Compound	Case	Functional	Remark	Result
2H-MoSe2:Te (P63/mmc, [Te] = 3.2×10²⁰ cm⁻³, 1% of Se sites)	layered bulk, periodic dopants (q = 0), undoped r2SCAN+rVV10 cell, w/o SOC	r²SCAN on r²SCAN+rVV10 geometries	not checked against measurements	energy of the conduction-band valley at fractional position 0.25 along the K→H line relative to the conduction-band minimum, undoped host 0.179 eV; change on doping of the conduction-band valley energy at 0.25 from K to H relative to E_C 0.010 eV; E_VBM − E_v(K) in the undoped host 0.323 eV; Δ(E_VBM − E_K) of the valence valley at K on doping -0.005 eV
2H-WSe2:Ti (P63/mmc, [Ti] = 6.7×10²⁰ cm⁻³, 4.17% of W sites)	layered bulk, periodic dopants (q = 0), undoped r2SCAN+rVV10 cell, w/o SOC	TASK on r²SCAN+rVV10 geometries	not checked against measurements; its carriers are neither clearly free nor bound	energy of the conduction-band valley at fractional position 0.25 along the K→H line relative to the conduction-band minimum, undoped host 0.096 eV; change on doping of the conduction-band valley energy at 0.25 from K to H relative to E_C 0.008 eV; E_VBM − E_v(K) in the undoped host 0.222 eV